{"formula": "tetragonal Mn2TaGa", "sg": "P4/mmm, no. 123", "xc": "DFT (r2SCAN)", "modulus of rigidity [GPa]": 70.5, "Young's modulus of elasticity [GPa]": 180, "transverse contraction ratio": 0.28, "crystallographic density Dx [g/cm³]": 10.4, "K [GPa]": 135, "universal anisotropy": 1.5}
{"formula": "monoclinic BaNiGa", "sg": "C2/m, no. 12", "xc": "r2SCAN+rVV10", "modulus of rigidity [GPa]": 7.0, "Young's modulus of elasticity [GPa]": 18.8, "transverse contraction ratio": 0.35, "crystallographic density Dx [g/cm³]": 5.55, "K [GPa]": 8.8, "universal anisotropy": 12}
{"formula": "monoclinic Ag2V2O7", "sg": "C2/m, no. 12", "xc": "DFT (r2SCAN)", "modulus of rigidity [GPa]": 21.8, "Young's modulus of elasticity [GPa]": 56.8, "transverse contraction ratio": 0.30, "crystallographic density Dx [g/cm³]": 4.41, "K [GPa]": 29.4, "universal anisotropy": 6.8}
{"formula": "orthorhombic SrRhAl2", "sg": "Cmcm, no. 63", "xc": "DFT (r2SCAN)", "modulus of rigidity [GPa]": 36.6, "Young's modulus of elasticity [GPa]": 91.1, "transverse contraction ratio": 0.25, "crystallographic density Dx [g/cm³]": 4.60, "K [GPa]": 56.7, "universal anisotropy": 0.79}
{"formula": "orthorhombic Ni2Pd4P3", "sg": "Amm2, no. 38", "xc": "DFT (r2SCAN)", "modulus of rigidity [GPa]": 27.8, "Young's modulus of elasticity [GPa]": 78.8, "transverse contraction ratio": 0.42, "crystallographic density Dx [g/cm³]": 8.87, "K [GPa]": 154, "universal anisotropy": 2.2}
{"formula": "cubic NbNi4Au", "sg": "F-43m, no. 216", "xc": "DFT (r2SCAN)", "modulus of rigidity [GPa]": 103, "Young's modulus of elasticity [GPa]": 269, "transverse contraction ratio": 0.31, "crystallographic density Dx [g/cm³]": 11.7, "K [GPa]": 231, "universal anisotropy": 0.09}
{"formula": "orthorhombic La2MnRhSi4", "sg": "Amm2, no. 38", "xc": "DFT (r2SCAN)", "modulus of rigidity [GPa]": 64.9, "Young's modulus of elasticity [GPa]": 161, "transverse contraction ratio": 0.24, "crystallographic density Dx [g/cm³]": 5.94, "K [GPa]": 105, "universal anisotropy": 0.18}
{"formula": "hexagonal Ca3Sn", "sg": "P63/m, no. 176", "xc": "DFT (r2SCAN)", "modulus of rigidity [GPa]": 19.0, "Young's modulus of elasticity [GPa]": 45.9, "transverse contraction ratio": 0.21, "crystallographic density Dx [g/cm³]": 3.13, "K [GPa]": 24.9, "universal anisotropy": 0.59}
{"formula": "monoclinic La7Ir4Pd", "sg": "Cm, no. 8", "xc": "DFT (r2SCAN)", "modulus of rigidity [GPa]": 16.7, "Young's modulus of elasticity [GPa]": 45.8, "transverse contraction ratio": 0.37, "crystallographic density Dx [g/cm³]": 9.02, "K [GPa]": 59.2, "universal anisotropy": 1.8}
{"formula": "monoclinic ZnPdF4", "sg": "C2/c, no. 15", "xc": "DFT (r2SCAN)", "modulus of rigidity [GPa]": 33.2, "Young's modulus of elasticity [GPa]": 89.4, "transverse contraction ratio": 0.34, "crystallographic density Dx [g/cm³]": 5.55, "K [GPa]": 93.9, "universal anisotropy": 0.38}
{"formula": "tetragonal Ni9GaSi2", "sg": "P4/mmm, no. 123", "xc": "DFT (r2SCAN)", "modulus of rigidity [GPa]": 112, "Young's modulus of elasticity [GPa]": 288, "transverse contraction ratio": 0.29, "crystallographic density Dx [g/cm³]": 8.52, "K [GPa]": 227, "universal anisotropy": 0.33}
{"formula": "Co3Ge7", "sg": "Im-3m", "xc": "DFT (r2SCAN)", "modulus of rigidity [GPa]": 78.4, "Young's modulus of elasticity [GPa]": 198, "transverse contraction ratio": 0.26, "crystallographic density Dx [g/cm³]": 7.90, "K [GPa]": 139, "universal anisotropy": 0.10}